formula & space group & case & functional & remark & result \\
\hline
Sn$_{2}$CSi$_{5}$ & #111 & - & r²SCAN & - & density of states within about 0.2 eV of the Fermi energy 0.185 states/eV per atom \\
ZrW$_{2}$TiSi$_{4}$ & #25 & under an applied pressure of 4 GPa & DFT-LDA & - & density of states within about 0.2 eV of the Fermi energy 0.372 states/eV per atom \\
Sr$_{2}$TiRuO$_{6}$ & #87 & - & GGA-PBEsol & - & density of states within about 0.2 eV of the Fermi energy 0.304 states/eV per atom; DOS spin polarization near E$_{F}$ -51.15 %; maximum site-projected spin moment 1.238 μ_B \\
CoRuSi2 & P4mm & - & GGA-PBE & - & density of states within about 0.2 eV of the Fermi energy 0.621 states/eV per atom; average Fermi velocity 2.721 10⁵ m/s \\
fluorite-type cobalt disilicide & #225 & +2% biaxial strain parallel to (001), zero out-of-plane strain & GGA-PBEsol & - & density of states within about 0.2 eV of the Fermi energy 0.358 states/eV per atom; average Fermi velocity 7.245 10⁵ m/s; total energy per atom referenced to zero strain 12.42 meV per atom; mean in-plane stress σ$_{∥}$ (positive = tensile) 7.670 GPa \\
YScGa$_{2}$N$_{4}$ & #123 & - & DFT-LDA & doubtful & density of states within about 0.2 eV of the Fermi energy 0.071 states/eV per atom \\
B1 cadmium telluride & - & - & GGA-PBEsol & - & density of states within about 0.2 eV of the Fermi energy 0.432 states/eV per atom; average Fermi velocity 6.001 10⁵ m/s \\
InGaNAs & #160 & (0001) in-plane biaxial strain of -1.2% & AM05 & - & density of states within about 0.2 eV of the Fermi energy 0.319 states/eV per atom \\
IrPt3Ge2Si2 & Pm & +2% biaxial strain in the (001) plane & GGA-PBE & - & density of states within about 0.2 eV of the Fermi energy 0.284 states/eV per atom; total energy per atom referenced to zero strain 10.15 meV per atom; mean in-plane stress σ$_{∥}$ (positive = tensile) 5.076 GPa \\
B2 ScAl & Pm-3m & - & MS2 & - & density of states within about 0.2 eV of the Fermi energy 0.345 states/eV per atom; average Fermi velocity 5.090 10⁵ m/s; isotropic shear modulus μ (Hill approximation) 47.75 GPa; E$_{Hill}$ 119.8 GPa; C$_{11}$ 98.78 GPa; C$_{12}$ 72.50 GPa \\
CoNi$_{6}$Cu & #123 & -0.8% [001] uniaxial strain & optB88-vdW & - & density of states within about 0.2 eV of the Fermi energy 1.176 states/eV per atom; DOS spin polarization near E$_{F}$ -71.11 %; maximum site-projected spin moment 1.664 μ_B \\
MoCo$_{2}$ & #227 & - & GGA-PBEsol & - & density of states within about 0.2 eV of the Fermi energy 1.681 states/eV per atom; DOS spin polarization near E$_{F}$ -17.50 %; isotropic shear modulus μ (Hill approximation) 138.4 GPa; E$_{Hill}$ 354.7 GPa; C$_{11}$ 437.3 GPa; C$_{12}$ 188.1 GPa \\
MoFeGa & #107 & +2.4% [001] uniaxial strain & r²SCAN & doubtful & density of states within about 0.2 eV of the Fermi energy 0.696 states/eV per atom; average Fermi velocity 3.128 10⁵ m/s \\
AlWMo & #44 & - & WC & - & density of states within about 0.2 eV of the Fermi energy 0.647 states/eV per atom; average Fermi velocity 4.825 10⁵ m/s \\
Ta & Fm-3m & - & GGA-PBE & - & density of states within about 0.2 eV of the Fermi energy 1.231 states/eV per atom; average Fermi velocity 5.507 10⁵ m/s \\
Ni4AgCuIn2 & Pm & - & r²SCAN & - & density of states within about 0.2 eV of the Fermi energy 0.497 states/eV per atom \\
Mn2NiO3 & P-3m1 & - & GGA-PBE & - & density of states within about 0.2 eV of the Fermi energy 1.084 states/eV per atom; DOS spin polarization near E$_{F}$ -31.72 %; maximum site-projected spin moment 3.994 μ_B \\
PtSSe & #12 & (010) in-plane biaxial strain of +1.5% & DFT-LDA & doubtful: the result may owe much to the strain of another method's geometry & density of states within about 0.2 eV of the Fermi energy 0.161 states/eV per atom \\
alpha-molybdenum disilicide & #139 & (110) in-plane biaxial strain of -1.5% & r²SCAN & - & density of states within about 0.2 eV of the Fermi energy 0.069 states/eV per atom \\
D022 titanium trialuminide & - & under an applied pressure of 6 GPa & GGA-PBEsol & - & density of states within about 0.2 eV of the Fermi energy 0.414 states/eV per atom; average Fermi velocity 4.733 10⁵ m/s; polarization-averaged intraband plasma energy 4.340 eV; intraband plasma frequency ω$_{p}$ (E ∥ ab) 4.459 eV; Drude plasma frequency for light polarized along c 4.090 eV; orientationally averaged ρλ figure of merit 14.01 10⁻¹⁶ Ω m² \\
Cd$_{2}$SeTe & #166 & +2.4% [0001] uniaxial strain & LAK & - & density of states within about 0.2 eV of the Fermi energy 0.197 states/eV per atom; average Fermi velocity 4.585 10⁵ m/s \\
Ga$_{2}$InPSb$_{2}$ & #156 & - & GGA-PBEsol & - & density of states within about 0.2 eV of the Fermi energy 0.105 states/eV per atom \\
Ti4CAs & I-4m2 & - & GGA-PBE & - & density of states within about 0.2 eV of the Fermi energy 0.944 states/eV per atom \\
Zr2Ti3N5 & Immm & - & GGA-PBEsol & - & density of states within about 0.2 eV of the Fermi energy 0.371 states/eV per atom \\